Calculated properties

We ran r2SCAN+rVV10 on the band of the O-H stretch of hydrogen-bonded OH bonded to Si (the highest in wavenumber of 3 such; one mode per cell) at the reacting site after the step O-H* + SiMe3(NC4H8) → O-SiMe2(NC4H8)* + CH4 on amorphous SiO2 with 4.1 OH per nm² (1.5 nm² cell) (remark: such values missed their lab check in r2SCAN+rVV10; one small patch, and a learned potential made the glass; the product may have lower forms) and found that its harmonic wavenumber is 3418 cm-1 and its harmonic frequency with H replaced by D is 2490 cm-1.